formula  system  functional  remark  result
amorphous In-Zn-O with In:Zn = 2:1  metal with a share of the trapped electrons at interstitial H (charge -1; with two electrons trapped on metals)  HSE06 ΔSCF on r2SCAN geometries  not checked against measurements; a learned potential made the glass; most sites may ionize in a larger cell; some sites aren't minima in HSE06; some sites include a lasting rearrangement of the glass; most sites are probably less stable than at charge +1  intersite spread in the chemical shift of the Zn 2p photoelectron binding energy (1σ, restricted to the 6 sites where that atom is Zn) 0.29 eV
InGaZnO4 in a low-density amorphous state at 5.53 g/cm³  metal atom (of those within 4 Å) whose 1s level changes most at an O vacancy (charge +2)  r2SCAN ΔSCF  not checked against measurements; a learned potential made the glass; some sites include a lasting rearrangement of the glass  intersite spread in the chemical shift of the Zn 2p photoelectron binding energy (1σ, restricted to the 9 sites where that atom is Zn) 0.40 eV